Calculated properties

Crystal	System	Method	Surface formation energy [J/m2]
C14 V2Zr (10-10) surface	8.9 Å film	PBEsol	2.2